DFT results

monoclinic ordered ZnSe0.25Te0.75 (No. 6) | LDA | electron effective mass m*: 0.08 m_e
PbSrTi2O6 (P4mm) | LAK (remark: doubtful: it includes the strain energy of another functional's geometry) | formation enthalpy: -3.1 eV/atom
monoclinic GeSiN2O (No. 4) | r²SCAN0 | calculated Eg (direct): 6.289 eV
alpha-PbO2-type SnO2 (No. 60), biaxial ε∥ = -2%, (010) plane | LDA | strain energy: 8.984 meV per atom | mean in-plane stress (negative in compression): -6.102 GPa
trigonal In6P2As3Sb (No. 156) | PET-OMAD-S (machine-learned potential) | volume per atom: 23 Å³/atom
rhombohedral Al4C3 (R-3m), +3.6% biaxial strain in the (11-20) plane, other dimensions held | PBE | lowest ω_opt(Γ) (< 0 if imaginary): 167.8 cm^-1
tetragonal Zr2LaNaO6 (No. 123), P = 8 GPa | r2SCAN | volume per atom: 13 Å³/atom
rhombohedral Na3H6AsO7 (No. 146) | MACE-MPA-0 (machine-learned potential) | bulk modulus: 41 GPa
monoclinic PdCoGe2 (No. 4), biaxial ε∥ = -2%, (001) plane | PBE | density of states within about 0.2 eV of the Fermi energy: 0.509 states/eV per atom
tetragonal RuTiSr2O6 (No. 123), uniaxial strain ∥ [100]: +1.5% | PBE | c-axis length: 3.878 Å | mass density: 5.653 g/cm^3 | average nearest-neighbor distance ⟨dNN⟩: 2.122 Å | minimum distance from O to its nearest neighbors: 1.939 Å | maximum distance from O to its first-shell neighbors: 2.014 Å | average transverse strain: -0.389 %
La2YLuO6 (Pm), -3% uniaxial strain along [001], other dimensions held | PBE | strain energy: 10.14 meV per atom | tension-positive uniaxial stress: -7.062 GPa
orthorhombic NbW2VS8 (No. 25), uniaxial strain ∥ [100]: +1% | PBE (remark: doubtful) | largest local spin magnetic moment μ_spin: 1.135 μ_B